First-principles data

Formula & Space group & Case & Method & Remark & Result \\
\hline
GeSi$_{3}$C$_{3}$Sn & P3m1 & substitutional antimony on the silicon site (SbSi) (next to 3 C), 1 in every 12 substituted & PBEsol & doubtful & substitution energy 2.16 eV \\
SnPt$_{2}$S$_{2}$Te$_{2}$Se$_{2}$ & - & 2D sheet & r2SCAN & - & electron affinity 4.32 eV \\